| Crystal | Space group | Case | Method | Change in relaxation volume upon pair formation [Å^3] | Maximum host-atom displacement [Å] | QTAIM atomic charge q(Al) [e] | Minimum Al-Cu distance [Å] | Displacement of Al from the ideal lattice site [Å] | QTAIM atomic charge q(Mn) [e] |
|---|---|---|---|---|---|---|---|---|---|
| Cu | Fm-3m | Al-Mn pair (Al on Cu's site and Mn on Cu's site), 108-site supercell, 4.40 Å apart, on lattice sites 4.37 Å apart, sharing 2 host neighbours | r²SCAN | -0.2 | 0.04 | 1.76 | 2.54 | 0.01 | 0.72 |